Task: estimate the PET-MAD-S 1.6 (machine-learned potential) result for trigonal Ti2Si3C5 [P3m1].
Answer: bulk elastic modulus 187 GPa

Task: estimate the DFT (PBEsol) result for tetragonal BaRh2AsP [I4mm].
Answer: bulk elastic modulus 90 GPa

Q: What does DFT-LDA give for Heusler TiPd2In?
A: The bulk elastic modulus is 180 GPa.

Q: What does PET-OMat-S (machine-learned potential) give for tetragonal barium silver silicide BaAgSi6 [P4/mmm]?
A: The bulk elastic modulus is 68 GPa.

Q: What does r2SCAN meta-GGA give for monoclinic PbHgSeTe [Cm]?
A: The bulk elastic modulus is 33 GPa.

Q: What does PET-OMat-S (machine-learned potential) give for Y3Sb2Te [P-3m1]?
A: The bulk elastic modulus is 60 GPa.

Q: What does DFT (PBEsol) give for triclinic MnIn2S2Se2 [P1]?
A: The bulk elastic modulus is 30 GPa.

Q: What does PET-OMat-S (machine-learned potential) give for trigonal sodium aluminum telluride NaAlTe2 [P-3m1]?
A: The bulk elastic modulus is 40 GPa.

Task: estimate the SevenNet-0+D3(BJ) (machine-learned potential) result for hexagonal calcium silver antimonide CaAgSb [P6_3mc].
Answer: bulk elastic modulus 54 GPa

Task: estimate the DFT (PBEsol) result for rhombohedral CrAl3Ga intermetallic [R-3m].
Answer: bulk elastic modulus 95 GPa

Q: What does HISS give for HfPdAgSn [F-43m]?
A: The bulk elastic modulus is 142 GPa.

Q: What does MACE-MPA-0 (machine-learned potential) give for orthorhombic niobium vanadium carbide NbV3C4 [Pmmm]?
A: The bulk elastic modulus is 321 GPa.

Q: What does DFT (PBEsol) give for cubic Ni2Sn intermetallic [Fd-3m]?
A: The bulk elastic modulus is 154 GPa.

Task: estimate the DFT (PBEsol) result for tetragonal KTlH2Cl4 [I422].
Answer: bulk elastic modulus 18 GPa

Q: What does MACE-MPA-0 (machine-learned potential) give for monoclinic sodium titanium chromium selenide Na2TiCrSe4 [P2/m]?
A: The bulk elastic modulus is 44 GPa.

Task: estimate the DFT (PBEsol) result for Rb3K3Te2F2 [Fmmm].
Answer: bulk elastic modulus 21 GPa

Q: What does DFT (PBEsol) give for orthorhombic Ti4CN3 [Cmmm]?
A: The bulk elastic modulus is 293 GPa.

Q: What does PET-OMAD-S (machine-learned potential) give for In5As4Sb [R3m]?
A: The bulk elastic modulus is 49 GPa.

Task: estimate the HSE06 hybrid DFT result for orthorhombic Ba2Cd2Cu4ZnHg [C222].
Answer: bulk elastic modulus 43 GPa

Task: estimate the DFT-LDA result for triclinic KGaSnSeS3 [P1].
Answer: bulk elastic modulus 20 GPa

Q: What does DFT (PBEsol) give for Sr2ZnIn3 [Cm]?
A: The bulk elastic modulus is 41 GPa.

Task: estimate the EAM (force field) result for orthorhombic Ta7Mo intermetallic [Cmmm].
Answer: bulk elastic modulus 200 GPa

Q: What does DFT (PBEsol) give for monoclinic lanthanum yttrium scandium sulfide La3YSc4S12 [Pm]?
A: The bulk elastic modulus is 79 GPa.

Q: What does SevenNet-l3i5 (machine-learned potential) give for tetragonal YW2Si2C [P4/mmm]?
A: The bulk elastic modulus is 172 GPa.

Task: estimate the DFT (PBEsol) result for tetragonal indium gallium arsenide In4GaAs5 [I-4].
Answer: bulk elastic modulus 58 GPa

Q: What does HSE06 hybrid DFT give for trigonal vanadium chromium carbide VCrC [P3m1]?
A: The bulk elastic modulus is 276 GPa.

Q: What does MACE-MPA-0 (machine-learned potential) give for LaCu3Si [P4mm]?
A: The bulk elastic modulus is 88 GPa.

Q: What does DFT (PBEsol) give for orthorhombic iridium palladium silicide IrPdSi2 [Pmn2_1]?
A: The bulk elastic modulus is 207 GPa.

Task: estimate the DFT (PBEsol) result for Y2AlN3 [P-3m1] (on the lattice of Sc2AlN3).
Answer: bulk elastic modulus 372 GPa

Task: estimate the DFT (PBEsol) result for orthorhombic Ti8ZnCd intermetallic [Cmmm] (remark: doubtful: it relaxed to a cell whose proportions differ from the given one's by over 8%).
Answer: bulk elastic modulus 111 GPa

Q: What does DFT-LDA give for cubic MgZnIn intermetallic [F-43m]?
A: The bulk elastic modulus is 58 GPa.

Task: estimate the PET-OMAD-S (machine-learned potential) result for rhombohedral Hf2W3 intermetallic [R-3m].
Answer: bulk elastic modulus 191 GPa